Within MACE-MPA-0 (machine-learned potential), KAgReBr5Cl (P1, triclinic) is found to have a shear modulus (Hill average) of 3.84 GPa, a Young's modulus (Hill average) of 10.30 GPa, a highest zone-centre vibration of the computed cell of 287.5 cm⁻¹, an energy of mixing from KAgReCl6 and KAgReBr6 in the P312 structure of -0.221 meV/atom, a Poisson's ratio (Hill average) of 0.342 and a longitudinal speed of sound in a polycrystal of 1.987 km/s.
ZrPtGe (P63mc) was studied in SevenNet-0 (machine-learned potential), where its shear modulus (Hill average) equals 22.64 GPa, its Young's modulus (Hill average) equals 64.06 GPa, its elastic constant C11 equals 181.0 GPa, its elastic constant C12 equals 152.9 GPa, its elastic constant C13 equals 100.1 GPa and its elastic constant C33 equals 122.8 GPa.
tetragonal scheelite bismuth orthovanadate (I41/a, tetragonal) was studied in MACE-MPA-0+D3(BJ) (machine-learned potential), where its shear modulus (Hill average) equals 49.34 GPa, its Young's modulus (Hill average) equals 132.1 GPa, its elastic constant C11 equals 204.6 GPa, its elastic constant C12 equals 114.5 GPa, its elastic constant C13 equals 98.61 GPa and its elastic constant C33 equals 195.0 GPa.
Within PET-OMat-S (machine-learned potential), LaTl5S4 (C2/m, monoclinic) is found to have a shear modulus (Hill average) of 10.09 GPa, a Young's modulus (Hill average) of 24.14 GPa, a Poisson's ratio (Hill average) of 0.196, a longitudinal speed of sound in a polycrystal of 2.020 km/s, a transverse speed of sound in a polycrystal of 1.242 km/s and an elastic Debye temperature of 127.6 K.
Within rVV10, BaV2F12 (P1, triclinic) is found to have a shear modulus (Hill average) of 5.34 GPa, a Young's modulus (Hill average) of 14.67 GPa and a Poisson's ratio (Hill average) of 0.374.
V5InC2 (Immm, orthorhombic) was studied in MACE-MPA-0 (machine-learned potential), where its shear modulus (Hill average) equals 74.93 GPa, its Young's modulus (Hill average) equals 201.6 GPa, its Poisson's ratio (Hill average) equals 0.345, its longitudinal speed of sound in a polycrystal equals 6.853 km/s, its transverse speed of sound in a polycrystal equals 3.330 km/s and its elastic Debye temperature equals 485.4 K.
CdHg2Se2Te (Cmc21, orthorhombic) was studied in DFT (PBEsol), where its shear modulus (Hill average) equals 13.69 GPa, its Young's modulus (Hill average) equals 37.46 GPa, its Poisson's ratio (Hill average) equals 0.368, its longitudinal speed of sound in a polycrystal equals 3.007 km/s, its transverse speed of sound in a polycrystal equals 1.373 km/s and its elastic Debye temperature equals 147.5 K.
Hg5S2Te3 (I-4m2, tetragonal) was studied in DFT (PBEsol), where its shear modulus (Hill average) equals 12.98 GPa, its Young's modulus (Hill average) equals 35.70 GPa, its elastic constant C11 equals 73.43 GPa, its elastic constant C12 equals 28.98 GPa, its elastic constant C13 equals 42.06 GPa and its elastic constant C33 equals 56.76 GPa.